Calculated properties

Formula, Space group, Theory, Formation energy from the elements [eV per atom]
AgIn6Bi, P4/mmm, HSE06 hybrid DFT, 0.04